Calculated properties

DFT (r2SCAN) gives Ca2ScAlO (P4/mmm, tetragonal) a DOS at E_F of 0.22 per eV per atom.
DFT (r2SCAN) gives gamma-titanium monohydride (P4_2/mmc, tetragonal) a bulk modulus B of 137 GPa.
DFT (r2SCAN) predicts that La2NiGe3 (Pmm2) has a bare intraband plasma frequency ħω_p of 2.30 eV, a minimum Drude plasma frequency over polarization directions of 2.22 eV, a lowest plasmon frequency of 13.71 eV, a solar absorptivity of the opaque material of 48 %, a visible light transmission (VLT) through a 10 nm film of 28 % and a width of the hyperbolic region of 0.00 eV.
r2SCAN+rVV10 predicts that Y3Bi2Se (P-3m1) has an absorptive part of the interband relative permittivity at 3 eV of 11 and an absorptive part of the interband relative permittivity at 5 eV of 9.1.
DFT (r2SCAN) predicts that Nb2RhAu (P4/mmm, tetragonal) has a colour parameter L* of 83, a redness (a*) of 1, a b* (CIELAB color) of 10 and a colour coordinate C* (CIELAB) of 10.
DFT (r2SCAN) gives FeCo5Zn2B2 (P4/mbm, tetragonal) a plasma energy of 2.44 eV, a square root of the mean-square Fermi velocity of 2.30 ×10⁵ m/s, an interconnect figure of merit ρλ of 21.1 ×10⁻¹⁶ Ω m², a lowest Drude plasma frequency of 1.81 eV, a largest principal value of ω_p of 3.37 eV and a resistivity–mean free path product along the best axis of 11.7 ×10⁻¹⁶ Ω m².
DFT (r2SCAN) predicts that Sr7Cu44As23 (Fm-3m, cubic) has a DOS at E_F of 0.34 per eV per atom.
DFT (r2SCAN) predicts that ScRhZn2 (Pmmn) has an elastic tensor component C11 of 217 GPa, an elastic tensor component C12 of 106 GPa, an elastic tensor component C13 of 73.7 GPa, an elastic tensor component C22 of 169 GPa, an elastic tensor component C23 of 98.9 GPa and an elastic tensor component C33 of 183 GPa.
r2SCAN shifted to the HSE06 gap predicts that Ca2AuN (R-3m, rhombohedral) has a refractive index in the long-wavelength limit of 3.15, an optical permittivity ε_opt of 9.92, an index of refraction n for 589 nm light of 4.08, a long-wavelength Δn of 0.200, a birefringence at 589 nm of 0.456 and a direct-transition absorption onset at α = 1 × 10⁴ cm⁻¹ of 1.47 eV.
DFT (r2SCAN) gives Sr2Pb3O8 (C2/m) an enthalpy of formation of -1.7 eV atom⁻¹.
DFT (r2SCAN) gives Y2RuIr (P4/mmm, tetragonal) a bulk modulus B of 131 GPa.
DFT (r2SCAN) predicts that Mg2Ir3Al9 (Cmcm, orthorhombic) has an enthalpy of formation of -0.6 eV atom⁻¹.
DFT (r2SCAN) gives Rh3Ir2Cu (P4/mmm, tetragonal) a minimum Rh–Cu interatomic distance of 2.63 Å, a minimum Rh–Ir interatomic distance of 2.66 Å and a nearest-neighbour spacing d(Rh–Rh) of 2.70 Å.
hybrid DFT (HSE06) predicts that MgHgSnS4 (Imma, orthorhombic) has a calculated E_gap of 1.4 eV.
r2SCAN+U+rVV10 gives Ti2I2BrCl (Pmn2_1, orthorhombic) a minimum Ti–Cl interatomic distance of 2.57 Å, a minimum Ti–Br interatomic distance of 2.70 Å and a minimum Ti–I interatomic distance of 2.91 Å.
DFT (r2SCAN) predicts that Sr2ZnZrS5 (Cmc2_1, orthorhombic) has a minimum Zn–S interatomic distance of 2.25 Å, a minimum Zr–S interatomic distance of 2.49 Å and a minimum Sr–S interatomic distance of 2.93 Å.